| Compound | Case | Functional | Remark | Energy of the reaction end point, taking the isolated charge-neutral passivated site plus HCl(g) as zero [eV] |
|---|---|---|---|---|
| a Si dangling bond (backed by two Si and one O) near the interface of Al2O3 on Si(001) | 0.6 Å into the Si from interface 1, the upper (001) face of Si against Al2O3, total charge 0, reaction: among the atoms of Si-H + HCl, a step that breaks Si-H and O-H and forms Si-Cl, Al-O and H-H | r2SCAN+rVV10 | one path at one site in one model; the products have a lower arrangement; not checked against measurements | 0.14 |